Q: What does RPBE//rev-vdW-DF2 give for the reaction SiH₃Cl* → SiH₂Cl* + H* on Ru/Si-terminated CsCl-type RuSi(110) with 3.1 PF₃ per nm² preadsorbed (slab area 0.97 × 10⁻¹⁴ cm² per cell)?
A: The reverse activation barrier from the separately adsorbed products is 0.39 eV, the energy of the transition state relative to the gas-phase reactant is -0.02 eV and the energy of the transition state less that on the clean surface, both relative to the gas is 0.52 eV.

Q: What does RPBE//rev-vdW-DF2 give for the dissociation step *HCOOH → *HCO + *OH on F/Ir(211) with 12.8 F atoms per nm² already on the surface (slab area 1.09 × 10⁻¹⁴ cm² per cell) (remark: the layer rearranges into a higher form than its reference, and a lower one may exist; the barrier may be too high, as the path starts above the reactants' lowest state)?
A: The reverse activation barrier from the separately adsorbed products is 0.79 eV.

Task: estimate the RPBE//rev-vdW-DF2 result for the reaction SiH2I2* → SiHI2* + H* on Si-terminated MnP-type RhSi(011) (axes b < a < c) precovered with 12.6 Si per nm² (1.58 nm² cell) (remark: the search may have missed a lower arrangement of the layer).
Answer: reverse activation barrier from the separately adsorbed products 1.28 eV and energy of the transition state relative to the gas-phase reactant 0.77 eV

Q: What does r2SCAN+rVV10//rev-vdW-DF2 give for the reaction SiH3Cl* → SiH3* + Cl* on Co/Si-terminated CoSi(100) precovered with 1.9 (Cp) per nm² (1.56 nm² cell) (remark: the same calculation in rev-vdW-DF2 missed its lab check on clean surfaces' barriers; the barrier may be too high, as the path starts above the reactants' lowest state; the slab's lower magnetic state isn't used)?
A: The reverse activation barrier from the separately adsorbed products is 0.75 eV and the energy of the transition state relative to the gas-phase reactant is -1.29 eV.

Task: estimate the RPBE//rev-vdW-DF2 result for the reaction NiCl2* → NiCl* + Cl* on Al/Ni-terminated NiAl(110) precovered with 5.3 C2H5 per nm² (0.94 nm² cell) (remark: an adsorbed state may be short-lived; the layer rearranges into a lower form than its reference; the layer has a lower arrangement that the search missed; the saddle has no imaginary mode on a rigid slab; counts from the reactant's rearranged layer; the top may be too high, as its layer is in a higher form than the reactant's).
Answer: reverse activation barrier from the separately adsorbed products 1.40 eV

Task: estimate the rev-vdW-DF2 result for the reaction Si₃H₈* → SiH₃SiHSiH₃* + H* on Si-terminated TaSi₂(10-12) precovered with 7.9 CH₃ per nm² (slab area 1.53 × 10⁻¹⁴ cm² per cell) (remark: this method missed its lab check on clean surfaces' barriers; the surface itself rearranges; the layer rearranges into a higher form than its reference, and a lower one may exist; an adsorbed state may be short-lived; the layer has a lower arrangement that the search missed; the saddle has no imaginary mode on a rigid slab; counts from the reactant's rearranged layer; the top may be too high, as its layer is in a higher form than the reactant's; the saddle is mainly another motion than the bond's breaking; further bonds break past the saddle).
Answer: reverse activation barrier from the separately adsorbed products 1.97 eV

Q: What does optB88-vdW//rev-vdW-DF2 give for SiH₂Cl₂(ads) → SiH₂Cl(ads) + Cl(ads) on NbSi₂(10-12) (Si termination, Br precoverage 6.5 nm⁻²) (slab area 1.53 × 10⁻¹⁴ cm² per cell) (remark: the same calculation in rev-vdW-DF2 missed its lab check on clean surfaces' barriers; the surface itself rearranges; the layer rearranges into a higher form than its reference, and a lower one may exist; only an estimate, as no saddle converged)?
A: The reverse activation barrier from the separately adsorbed products is 0.88 eV and the energy of the transition state relative to the gas-phase reactant is 0.98 eV.

Task: estimate the RPBE//rev-vdW-DF2 result for the bond-breaking step CCO* → C2* + O* on oxygen-precovered molybdenum (321), 18.9 O nm⁻² (slab area 1.11 × 10⁻¹⁴ cm² per cell) (remark: the surface itself rearranges; the layer rearranges into a higher form than its reference, and a lower one may exist; an adsorbed state may be short-lived; the layer has a lower arrangement that the search missed; the barrier may be too high, as the path starts above the reactants' lowest state; counts from the reactant's rearranged layer; the top may be too high, as its layer is in a higher form than the reactant's; may include a further rebuilding of the surface).
Answer: reverse activation barrier from the separately adsorbed products 2.92 eV

Q: What does optB88-vdW//rev-vdW-DF2 give for the reaction Si3H8* → SiH3SiH2* + SiH3* on Si-terminated C54-TiSi2(111) precovered with 1.7 C6H6 per nm² (1.82 nm² cell) (remark: the same calculation in rev-vdW-DF2 missed its lab check on clean surfaces' barriers)?
A: The reverse activation barrier from the separately adsorbed products is 1.40 eV and the energy of the transition state relative to the gas-phase reactant is 0.18 eV.

Q: What does rev-vdW-DF2 give for the reaction SiH3Cl* → SiH2Cl* + H* on Si-terminated tetragonal WSi2(112) precovered with 8.0 Cl per nm² (1.24 nm² cell) (remark: this method missed its lab check on clean surfaces' barriers; the surface itself rearranges; the layer rearranges into a lower form than its reference; the layer rearranges into a higher form than its reference, and a lower one may exist; the layer has a lower arrangement that the search missed; may include a further rebuilding of the surface)?
A: The reverse activation barrier from the separately adsorbed products is 1.25 eV.

Task: estimate the rev-vdW-DF2 result for C₂H₂* dissociation to 2 CH* on the Si termination of Mo₃Si(110), precovered with 17.7 Si per nm² (slab area 1.35 × 10⁻¹⁴ cm² per cell) (remark: this method missed its lab check on clean surfaces' barriers; the surface itself rearranges; an adsorbed state may be short-lived; the search may have missed a lower arrangement of the layer; the barrier may be too low, as DFT didn't follow the whole path).
Answer: reverse activation barrier from the separately adsorbed products 1.70 eV

Task: estimate the optB88-vdW//rev-vdW-DF2 result for SiH₃Cl(ads) → SiH₃(ads) + Cl(ads) on Si-terminated IrSi(011), axes b < a < c, at an Si precoverage of 7.6 nm⁻² (slab area 1.57 × 10⁻¹⁴ cm² per cell) (remark: the same calculation in rev-vdW-DF2 missed its lab check on clean surfaces' barriers; the surface itself rearranges).
Answer: reverse activation barrier from the separately adsorbed products 1.51 eV